Calculations on gaseous Ni(PF3)3 with PBE0-D3(BJ) yield a Ni-L bond length (L bound through P) of 2.073 Å, an intrinsic atomic orbital charge on the central Ni of 0.04 e and a Bader partial charge on the Ni centre of 0.02 e.
With PBE0-D3(BJ), we obtain for gaseous Ni(PF3)4 a bond length between the central Ni atom and the ligand P atom of 2.08 Å, an IAO charge on the central Ni of 0.18 e and a Bader atomic charge at the Ni centre of -0.10 e.